## SrGa2O4 (P21/c)
r2SCAN shifted to the HSE06 gap results
direct absorption onset at α = 1 μm⁻¹: 4.64 eV
calculated blueshift of the absorption onset from the bandgap: 0.11 eV
direct absorption onset at α = 10 μm⁻¹: 5.48 eV
direct-transition absorption coefficient α(589 nm): 0.00 per μm
ideal solar cell efficiency η (thickness L = 0.5 μm, direct absorption): 0.0 %

## SnB12H12 (C2/c, No. 15)
r2SCAN shifted to the HSE06 gap results
direct absorption onset at α = 1 μm⁻¹: 4.31 eV
calculated blueshift of the absorption onset from the bandgap: 0.00 eV
direct absorption onset at α = 10 μm⁻¹: 4.78 eV
direct-transition absorption coefficient α(589 nm): 0.00 per μm
ideal solar cell efficiency η (thickness L = 0.5 μm, direct absorption): 0.0 %

## Na3Mg2TaO6 (C2/m)
r2SCAN shifted to the HSE06 gap results
direct absorption onset at α = 1 μm⁻¹: 6.19 eV
calculated blueshift of the absorption onset from the bandgap: 0.10 eV
direct absorption onset at α = 10 μm⁻¹: 6.45 eV
direct-transition absorption coefficient α(589 nm): 0.00 per μm
ideal solar cell efficiency η (thickness L = 0.5 μm, direct absorption): 0.0 %

## HfO2 (C2/m)
r2SCAN shifted to the HSE06 gap results
direct absorption onset at α = 1 μm⁻¹: 6.60 eV
calculated blueshift of the absorption onset from the bandgap: 0.41 eV
direct absorption onset at α = 10 μm⁻¹: 6.88 eV
direct-transition absorption coefficient α(589 nm): 0.00 per μm
ideal solar cell efficiency η (thickness L = 0.5 μm, direct absorption): 0.0 %